Task: estimate the ωB97M-V//r2SCAN+rVV10 result for the reaction Sc* + 3 F* + DME(g) → Sc vacancy + ScF3(DME)(g) (DME = 1,2-dimethoxyethane) at a top Sc atom (originally bonded to 5 F) on ScF3(100) at its fivefold site (1.62 nm² cell) (remark: not checked against measurements; includes a rearrangement of the surface; the vacancy's form may be peculiar to r2SCAN+rVV10).
Answer: total reaction energy per atom removed 3.47 eV

Q: What does RPBE//r2SCAN+rVV10 give for the etch reaction LaCl3(s) + 2 H2(g) → LaH2Cl(g) + 2 HCl(g) of LaCl3(s) (space group P63/m) (remark: only r2SCAN+rVV10 has a lab check's verdict)?
A: The total reaction energy per atom removed is 6.17 eV.

Q: What does RPBE//r2SCAN+rVV10 give for the reaction Hf* + 4 F* + 2 Zn(C2H5)2(g) → Hf vacancy + HfF2(C2H5)2(g) + 2 ZnF(C2H5)(g) at a top Hf atom (originally bonded to 6 F) on HfF4(-111) (1.78 nm² cell) (remark: r2SCAN+rVV10 missed its lab check on which materials etch)?
A: The total reaction energy per atom removed is 3.42 eV.

Q: What does ωB97M-V//r2SCAN+rVV10 give for the reaction Ga* + 3 F* + HBr(g) → Ga vacancy + GaF2Br(g) + HF(g) at a top Ga atom (originally bonded to 6 F) on GaF3(01-12) at its sixfold site (2.01 nm² cell) (remark: r2SCAN+rVV10 missed its lab check on which materials etch)?
A: The total reaction energy per atom removed is 3.81 eV.

Q: What does HSE06-D3(BJ)//r2SCAN+rVV10 give for the reaction Sn* + 4 F* + 2 CH3SH(g) → Sn vacancy + SnF2(SCH3)2(g) + 2 HF(g) at a top Sn atom (originally bonded to 5 O and 1 F) on fluorine-terminated rutile SnO2(110) at 9.3 F nm⁻² (surface unit cell of 1.29 nm²) (remark: r2SCAN+rVV10 missed its lab check on which materials etch; sensitive to the slab's thickness)?
A: The total reaction energy per atom removed is 4.99 eV.

Q: What does r2SCAN+rVV10 give for the etch reaction CaF2(s) + TMEDA(g) → CaF2(TMEDA)(g) (TMEDA = tetramethylethylenediamine) of CaF2(s) (space group Fm-3m)?
A: The total reaction energy per atom removed is 2.88 eV.

Q: What does HSE06-D3(BJ)//r2SCAN+rVV10 give for the reaction Zr* + 4 F* + 3 H(Me2amd)(g) → Zr vacancy + ZrF(Me2amd)3(g) + 3 HF(g) (Me2amd = N,N'-dimethylacetamidinate) at a top Zr atom (originally bonded to 6 F; already out on the surface, 6.4 Å from its lattice site) on ZrO2(-111) (monoclinic, fluorinated surface, 18.0 F/nm²) (rebuilt surface geometry, in-plane cell area 1.33 nm²) (remark: r2SCAN+rVV10 missed its lab check on which materials etch; the surface has many rebuilt forms, and lower ones may exist; the surface is metastable, as it has a lower form)?
A: The total reaction energy per atom removed is 3.76 eV.

Q: What does r2SCAN+rVV10 give for the reaction Al* + 3 F* + 3 CH3SH(g) → Al vacancy + Al(SCH3)3(g) + 3 HF(g) at a top Al atom (originally bonded to 6 F) on six-coordinate site of α-AlF3(01-12) (surface unit cell of 1.92 nm²) (remark: this method missed its lab check on which materials etch)?
A: The total reaction energy per atom removed is 8.03 eV.

Task: estimate the HSE06-D3(BJ)//r2SCAN+rVV10 result for the reaction Cu* + Cl* + C2H6(g) → Cu vacancy + Cu(C2H5)(g) + HCl(g) at a top Cu atom (originally bonded to 3 Cl) on (110) CuCl surface (surface unit cell of 1.60 nm²) (remark: r2SCAN+rVV10 missed its lab check on which materials etch; the whole slab distorted, so it may not be the real surface).
Answer: total reaction energy per atom removed 4.51 eV

Task: estimate the HSE06-D3(BJ)//r2SCAN+rVV10 result for the reaction Ca* + 2 HCOOH(g) → Ca vacancy holding 2 H + Ca(HCOO)2(g) at a top Ca atom (originally bonded to 5 O) on (100)-oriented CaO with a clean surface (surface unit cell of 1.37 nm²) (remark: r2SCAN+rVV10 missed its lab check on which materials etch).
Answer: total reaction energy per atom removed 0.05 eV

Q: What does r2SCAN+rVV10 give for the reaction Ni* + 2 F* + 2 HCOOH(g) → Ni vacancy + Ni(HCOO)2(g) + 2 HF(g) at a top Ni atom (originally bonded to 5 F) on NiF2(110) (1.20 nm² cell) (remark: this method missed its lab check on which materials etch; another spin state is close in energy)?
A: The total reaction energy per atom removed is 4.83 eV.

Task: estimate the rev-vdW-DF2//r2SCAN+rVV10 result for the etch reaction MnCl2(s) + HBr(g) → MnClBr(g) + HCl(g) of MnCl2(s) (space group R-3m) (remark: only r2SCAN+rVV10 has a lab check's verdict).
Answer: total reaction energy per atom removed 1.81 eV